According to r2SCAN+rVV10, Ag3NOF10 in P1 has a bulk modulus of 30 GPa.

According to r2SCAN+rVV10, NaLiPbSnBi<sub>6</sub> in R3m, rhombohedral has a bulk modulus of 33 GPa.

At the r2SCAN level, ordered Ta<sub>3</sub>W<sub>0.5</sub>Mo<sub>2.5</sub>N<sub>4</sub> in Pmm2, orthorhombic shows a bulk modulus of 334 GPa.

According to r2SCAN, PtZr<sub>4</sub>N<sub>3</sub> in P6<sub>3</sub>/mmc, hexagonal has a bulk modulus of 223 GPa.

According to r2SCAN, Zr2V3Ni in R-3m has a bulk modulus of 125 GPa.

At the PBEsol level, Sc<sub>3</sub>ReN<sub>4</sub> in Pm-3m, cubic shows a bulk modulus of 256 GPa.

According to r2SCAN+rVV10, Al<sub>6</sub>Sb<sub>4</sub>Te<sub>3</sub> in Imm2, orthorhombic has a bulk modulus of 43 GPa.

According to r2SCAN+rVV10, Te3Se in P3121 has a bulk modulus of 24 GPa.

According to r2SCAN+rVV10, ordered Zr<sub>0.75</sub>Ti<sub>0.25</sub>O<sub>2</sub> in P2<sub>1</sub>/c, monoclinic has a bulk modulus of 202 GPa.

As measured, V2O5 (Pmmn) has a bulk modulus of 50 GPa. According to r2SCAN+U, orthorhombic divanadium pentoxide in Pmmn, orthorhombic has a bulk modulus of 64 GPa.

At the r2SCAN level, K<sub>4</sub>Na<sub>12</sub>In<sub>4</sub>GeTe<sub>12</sub> in I23, cubic shows a bulk modulus of 17 GPa.

According to r2SCAN, ordered Hf<sub>1.5</sub>Ti<sub>0.5</sub>NiPdGe<sub>2</sub> in Cmm2, orthorhombic has a bulk modulus of 152 GPa.